Computed values

ScAgTiS4 (Imma, No. 74)
functional: GGA-PBEsol
remark: without LO-TO splitting
highest phonon wavenumber at q = 0 (without LO–TO splitting): 386 cm-1

ordered AgInS1.5Se0.5 (C2, No. 5)
functional: GGA-PBEsol
remark: without LO-TO splitting
highest phonon wavenumber at q = 0 (without LO–TO splitting): 308 cm-1

Sr2YScAg4Zn2 (C222, No. 21)
functional: HSE06 hybrid DFT
remark: without LO-TO splitting
highest phonon wavenumber at q = 0 (without LO–TO splitting): 186 cm-1

Ta3Nb4 (I4/mmm)
functional: HSEsol
remark: without LO-TO splitting
highest phonon wavenumber at q = 0 (without LO–TO splitting): 207 cm-1